{"compound": "TaZnAl4", "space_group": "Pmmm, orthorhombic", "method": "r²SCAN", "unsigned quadrupole coupling constant (QCC) of Zn [MHz]": 14.9, "highest ν_NQR(Zn) [MHz]": 4.37}
{"compound": "C5H4CuN3O", "space_group": "Pnma, orthorhombic", "method": "r²SCAN+rVV10", "unsigned quadrupole coupling constant (QCC) of O [MHz]": 5.78, "highest ν_NQR(O) [MHz]": 1.72}
{"compound": "LiTl2CuCl4", "space_group": "Fddd, orthorhombic", "method": "r²SCAN+rVV10", "unsigned quadrupole coupling constant (QCC) of Cl [MHz]": 13.4, "highest ν_NQR(Cl) [MHz]": 6.79}
{"compound": "TiNiRhGe", "space_group": "I-4m2", "method": "r²SCAN", "unsigned quadrupole coupling constant (QCC) of Ni [MHz]": 9.02, "highest ν_NQR(Ni) [MHz]": 4.51, "electric field gradient Vzz at Rh [×10²¹ V/m²]": -1.50, "η of the EFG at Rh": 0.00, "electric field gradient Vzz at Ge [×10²¹ V/m²]": 6.65, "η of the EFG at Ge": 0.00}